First-principles data

Na2KPS4 in I-42m
functional: DFT-PBEsol
formation enthalpy: -0.94 eV/atom

Ge11C5 in #156
functional: PET-MAD-S 1.6 (machine-learned potential)
formation enthalpy: 1.04 eV/atom

NaLuTe2 in #166
functional: PET-MAD-S 1.6 (machine-learned potential)
formation enthalpy: -1.52 eV/atom

yttrium vanadate in #63
functional: SCAN
remark: doubtful: it includes the strain energy of another functional's geometry
formation enthalpy: -3.28 eV/atom

ThSe2Cl2 in #12
functional: optPBE-vdW
formation enthalpy: -1.77 eV/atom

SrNiAgGa in #160
functional: r2SCAN+rVV10
formation enthalpy: -0.24 eV/atom

AuIn3 in #25
functional: DFT-PBEsol
formation enthalpy: -0.02 eV/atom

Mg2Cd3S4Te in #160
functional: DFT-HSE06
formation enthalpy: -0.97 eV/atom